Computed values

3C-silicon carbide (No. 216) / HSE06 / onsite force constant Φii of the carbon atom along any direction 26.1 eV/Å²